Computed values

| compound | symmetry | system | method | remark | result |
|---|---|---|---|---|---|
| Cr₃B₂ | No. 127 | (101) facet, thickness t = 7.6 Å | r2SCAN | doubtful: the cells may be in different spin or electronic states, so their differences needn't come from the stated change | density of states N(E) averaged over approximately EF ± 0.2 eV 0.774 states/eV per atom |
| Zr₂VCo₃ | No. 194 | (10-10) facet, thickness t = 8.7 Å | HSEsol | - | density of states N(E) averaged over approximately EF ± 0.2 eV 0.655 states/eV per atom |
| IrRh3 | Pm-3m | (111) surface, 10.9 Å film | HSE06 | - | density of states N(E) averaged over approximately EF ± 0.2 eV 1.001 states/eV per atom |
| ZrCuGa | No. 187 | (11-20) facet, thickness t = 8.3 Å | HISS | doubtful: the cells may differ in a second way, such as a distortion that only some of them made, so their differences needn't come from the stated change | density of states N(E) averaged over approximately EF ± 0.2 eV 0.611 states/eV per atom |
| LaNi₂GeN | No. 63 | (100) facet, thickness t = 3.7 Å | vdW-DF-C09 | - | density of states N(E) averaged over approximately EF ± 0.2 eV 0.581 states/eV per atom |
| MoRu₄Co | No. 187 | (11-20) facet, thickness t = 8.1 Å | HSE06 | - | density of states N(E) averaged over approximately EF ± 0.2 eV 0.664 states/eV per atom; DOS spin polarization near EF -0.53 %; largest atomic spin magnetic moment 2.235 μ_B |
| Au₅Cu₄ | - | (001) surface slab, roughly 7 Å in thickness, outermost Au sites occupied by Zn | HSE06 | doubtful | density of states N(E) averaged over approximately EF ± 0.2 eV 0.312 states/eV per atom |
| La3In2Ga2 | C2/m | (010) surface, 10.4 Å film | BLYP | - | density of states N(E) averaged over approximately EF ± 0.2 eV 1.008 states/eV per atom |
| LaIr₂GaGe | No. 129 | (100) facet, thickness t = 6.3 Å | HISS | - | density of states N(E) averaged over approximately EF ± 0.2 eV 0.422 states/eV per atom |
| Ti₃WAl₂C₂ | No. 156 | (11-20) facet, thickness t = 4.5 Å | r²SCAN+SOC | - | density of states N(E) averaged over approximately EF ± 0.2 eV 0.650 states/eV per atom |
| Ta₅W | No. 65 | (010) facet, thickness t = 13.8 Å | r2SCAN | - | density of states N(E) averaged over approximately EF ± 0.2 eV 1.183 states/eV per atom |
| EuAl₂Ge₂ | No. 164 | (11-20) facet, thickness t = 4.2 Å | PBEsol | doubtful | density of states N(E) averaged over approximately EF ± 0.2 eV 1.093 states/eV per atom |